First-principles data

Formula; System; Theory; Rh–C bond length in the adsorbate [Å]
Rh(acac)(CO) adsorbed on Rh(211); acac: acetylacetonate; rev-vdW-DF2; 1.97